Calculated properties

| Compound | Method | Largest lasting moment of a d shell in the paramagnet [μB] | Largest instantaneous moment of a d shell [μB] | Mass enhancement of the quasiparticles |
|---|---|---|---|---|
| anti-CdI2-type dititanium oxide | PBEsol+DMFT | 0.067 | 1.575 | 1.222 |